Simulation summary

Formula  Space group  Case  Functional  Volume [Å³ per atom]
TaSeS  R3m, #160  R3m atomic arrangement with 30% mixed pairs  rev-vdW-DF2  20.6